We ran MS1 on NbPdSi (Pnma) and found that its calculated band gap is 0.00 eV.
We ran rMS-RPBEl on a (010) surface slab of Bi4In2Ba3 (about 7 Å thick, orientation given in the ordered crystal's axes, with thallium in place of the outermost indium) and found that its work function is 3.13 eV.
We ran BEEF-vdW on I substituting for Te in CoTeBr (Cm) (1 in 12) and found that its net spin moment of the cell is 1 μB and its largest spin moment on one atom is 0.809 μB.
We ran MACE-MPA-0 (machine-learned potential) on a neutral Zn vacancy in Zn2SnSe4 (P-42m) (28-atom cell, from the pure elements) and found that its formation energy is 2.63 eV.
When Al4Ir3 (R-3m) is calculated with DFT (PBEsol), the density of states within about 0.4 eV of the Fermi level is 0.393 states/eV per atom.
When the MgK2GeS4 (100) surface (C2) (3.5 Å thick layer) is calculated with DFT (r2SCAN), the ionization potential is 5.75 eV.
When the Ga2Fe3 (10-11) surface (R-3m) (4.2 Å thick layer) is calculated with PBEsol+SOC, the work function is 4.48 eV.
We ran SevenNet-0 (machine-learned potential) on CaIrAlGa5 (P4mm) and found that its bulk modulus is 71 GPa.
We ran DFT (r2SCAN) on a neutral vacancy on the Bi sublattice (V(Bi)) (next to 3 P and 3 S) in Bi3PS3 (P21/m) (28-atom supercell, elemental reference states) and found that its formation energy is 3.21 eV.
When C substituting for N in Ti3Ga2N (P4132) (1 in 4) is calculated with BEEF-vdW, the substitution energy is 1.85 eV.
When Ga2FeRu3 (P4/mmm) is calculated with DFT (PBEsol), the lattice constant a is 2.959 Å and the lattice constant c is 8.919 Å.
We ran r2SCAN+rVV10 on vanadium on the Nb site in NbTaO5 (C2/m) (1-in-4 replacement) and found that its calculated widest gap near the Fermi level is 1.796 eV and its calculated gap between filled and empty levels is 1.796 eV.
We ran DFT (r2SCAN) on the (0001) surface of Pt2Te (P63/mmc) (13.0 Å film) and found that its density of states within about 0.2 eV of the Fermi level is 0.340 states/eV per atom.
We ran mTASK on Al2Mg2CaN4 (Cm) and found that its calculated widest gap near the Fermi level is 4.039 eV and its calculated gap between filled and empty levels is 4.039 eV.
When AuCu2Zn (F222) is calculated with PET-MAD-S 1.6 (machine-learned potential), the bulk modulus is 126 GPa.
When a neutral Ti-on-Nb antisite (Ti(Nb)) (next to 8 Nb) in Nb3Ti (Fm-3m) (32-atom supercell) is calculated with DFT (r2SCAN), the mean outward shift of the defect site's first shell of neighbours is 0.028 Å and the largest shift of a host atom is 0.053 Å.